{"formula": "SrPdZn", "sg": "Pnma", "case": "no spin", "xc": "r²SCAN", "formation energy [eV per atom]": -0.6}
{"formula": "ReSbO6", "sg": "P4/mmm", "xc": "r²SCAN", "formation energy [eV per atom]": -1.5}
{"formula": "tetragonal Br1 Cu2 S1", "sg": "I-42d", "xc": "r²SCAN", "formation energy [eV per atom]": -0.3}
{"formula": "orthorhombic dicalcium aluminate (Ca2Al2O5)", "sg": "Ima2", "xc": "r²SCAN", "formation energy [eV per atom]": -3.3, "measured": "Ca2Al2O5 (phase not stated): formation enthalpy = -704 kcal/mol (298 K)"}
{"formula": "HfCu2", "sg": "P6/mmm", "xc": "r²SCAN", "formation energy [eV per atom]": -0.1}
{"formula": "orthorhombic Al5 Cu5 Sr2", "sg": "Cmmm", "xc": "r²SCAN", "formation energy [eV per atom]": -0.3}
{"formula": "Cd8Zn23CrTe32", "sg": "P-42m", "xc": "r²SCAN+rVV10", "formation energy [eV per atom]": -0.5}
{"formula": "rhombohedral C1 O1 Zr2", "sg": "R-3m", "xc": "r²SCAN", "formation energy [eV per atom]": -2.0}